r2SCAN gives La2SiO5 (Cmc21, #36) an E_f of -3.5 eV/atom.
r2SCAN+U predicts that CoZr4(AsO4)6 (Pc, #7) has a bulk modulus B_0 of 40 GPa.
r2SCAN gives NbN (Pm-3m) a total magnetic moment per atom of 0.0 Bohr magnetons per atom.
r2SCAN predicts that the Ac-Ni-Pd-In compound Ac5Ni2Pd2In (P4/mbm, #127) has an E_f of -0.5 eV/atom.
HSE06 gives calcium magnesium mercury oxide (Ca2MgHg3O6) (P63/mcm, #193) a theoretical lowest direct bandgap of 3.77 eV.
r2SCAN+rVV10 predicts that m-TaS3(10-1) has a surface energy of 0.2 J/m^2.
r2SCAN0 gives Sr3Y8CuF32 (P1) an E_f of -4.3 eV/atom.
r2SCAN predicts that Zr32C31 (Pm-3m) has an E_f of -1.0 eV/atom.
r2SCAN gives K3SbO (P1, #1) a volume per atom of 32 Å³/atom.
r2SCAN predicts that Ba4SiTe2(101) (I-42d, #122) has a surface energy of 0.5 J/m^2.
r2SCAN gives monoclinic CaGa2O4(100) an ionization potential (IP) of 6.0 eV.
r2SCAN0 predicts that rubidium silver bismuth fluoride (RbAg7Bi8F32) (P4/mmm, #123) has a theoretical band-gap energy of 4.9 eV.
r2SCAN predicts that the Li-Ca-Rh compound LiCa2Rh2 (Immm, #71) has a crystal density of 4.73 g/cm^3, an energy above the lowest-energy combination of other phases of -3 meV atom⁻¹, a cohesive energy (E_coh) of 3.65 eV/atom and an electronic DOS g(E_F) of 0.35 per eV per atom.
r2SCAN predicts that the Sc-Rh-Pd-Cu compound Sc5RhPd3Cu (P4/nmm, #129) has an elastic shear modulus of 37 GPa and a Young's modulus E of 102 GPa.
r2SCAN gives Ti3MoGe4Sb4 (C2/m, #12) a volume per atom of 19 Å³/atom.
HSE06 predicts that Gd8Si4O19 (P21) has a theoretical band gap with SOC of 3.53 eV.
r2SCAN+rVV10 predicts that tin vanadium bromide (SnV2Br6) (P-31c, #163) has a total magnetic moment per atom of 0.0 Bohr magnetons per atom.
HSE06 predicts that lutetium copper antimonide (Lu3Cu3Sb4) (I-43d, #220) has a theoretical lowest direct bandgap of 0.79 eV and a theoretical band gap with SOC of 0.59 eV.
r2SCAN, against HSE06's band edges predicts that Al replacing Ti in wurtzite-derived ZnTiN2 has a donor ionization energy ΔE_D from the conduction band edge of 3.16 eV, a deepest defect level measured from the nearest band edge of 0.38 eV and an acceptor ionization energy of 0.38 eV.
HSE06 predicts that magnesium ruthenium molybdenum oxide (Mg23RuMo8O48) (R3, #146) has a theoretical band gap with SOC of 1.58 eV, a crystal density of 4.37 g/cm^3 and an energy above the lowest-energy combination of other phases of 75 meV atom⁻¹.
r2SCAN+rVV10 gives Cd4Se3S(100) (Pmn21, #31) a surface energy of 0.5 J/m^2.
r2SCAN gives the (213) surface plane of Ni-Zn compound NiZn3 (I4/mmm, #139) (nonmagnetic calculation) a workfunction of 4.4 eV.
r2SCAN+rVV10 gives indium selenide (InSe) (Pnnm, #58) a crystal density of 6.07 g/cm^3, an energy above the lowest-energy combination of other phases of 16 meV atom⁻¹ and a cohesive energy (E_coh) of 3.30 eV/atom. In experiments on InSe (phase not stated), the density is 5.55 g/cm³.
r2SCAN predicts that Al24SnGe4TcO48 (Cm, #8) has a bulk modulus B_0 of 187 GPa.
r2SCAN gives the (103) surface plane of zirconium gallium silicide (Zr2GaSi3) (Pmma, #51) a surface energy of 1.5 J/m^2.
r2SCAN predicts that K2ZnZrSeS3 (P1) has an E_f of -1.4 eV/atom.
r2SCAN gives MgMn3Au2Te12 (P21) a bulk modulus B_0 of 44 GPa.
r2SCAN gives the Co-Ni-Zn compound Co4Ni15Zn (P4/mmm, #123) an energy cost of the most favourable interchange of two atoms of different species of -0.13 eV.
r2SCAN gives TiW4N6 (C2221) a total magnetic moment per atom of 0.0 Bohr magnetons per atom.
r2SCAN gives lithium magnesium indium telluride (LiMgInTe3) (Cc, #9) a volume per atom of 34 Å³/atom.
r2SCANh gives GeAs (C2/c) an E_f of 0.0 eV/atom.
HSE06 predicts that SmZnAsO (P4/nmm, #129) has a crystal density of 7.06 g/cm^3 and an energy above the lowest-energy combination of other phases of -60 meV atom⁻¹.